Calculated properties

Formula  Symmetry  Functional  Formation energy [eV/atom]
Mo1 W3  P42/mmc  DFT (PBE)  0.1